Simulation summary

Crystal & Case & Method & Remark & Vertical charge transition level above the GaAs VBM (charge +1 → 0) [eV] & Reorganization energy in the final charge state, q = +1 → 0 [eV] & Mass-weighted displacement ΔQ between charge states +1 and 0 [amu^½ Å] \\
\hline
As dangling bond bonded to three Ga in the HfO2/GaAs(110) interfacial region & 1.1 Å into the GaAs from interface 2, the lower (110) face of GaAs against HfO2 & HSE06 hybrid DFT & one site in one model; one charge is only metastable; this method failed its lab check on Si and SiC; includes rebonding & 1.00 & 1.59 & 10.8 \\